Simulation summary

| Crystal | Space group | System | Theory | Workfunction [eV] |
|---|---|---|---|---|
| monoclinic TaNbS₂Se₂ | Cm | sheet, 2 layers | DFT-PBEsol | 5.82 |